Calculated properties

DFT-PBEsol predicts that Rb3RhH6 in Fm-3m, No. 225 has an electron effective mass of 0.53 mₑ.